First-principles data

beta-Zr$_{2}$N$_{2}$S was studied in the RPA on formation and cohesion (on r²SCAN's orbitals) (remark: from hcp Zr), where its RPA energy of formation ΔE$_{f}$ equals -1.85 eV per atom.
tetragonal Heusler SnFeRh$_{2}$ was studied in the RPA on formation and cohesion (on r²SCAN's orbitals) (remark: from white Sn), where its RPA energy of formation ΔE$_{f}$ equals -0.449 eV per atom.
Y6MoO12 (space group R-3) was studied in the RPA on formation and cohesion (on r²SCAN's orbitals), where its RPA energy of formation ΔE$_{f}$ equals -3.55 eV per atom and its RPA cohesive energy equals 6.79 eV per atom.
Nb2S (space group P4/nmm) was studied in the RPA on formation and cohesion (on r²SCAN's orbitals), where its RPA energy of formation ΔE$_{f}$ equals -0.73 eV per atom and its RPA cohesive energy equals 6.29 eV per atom.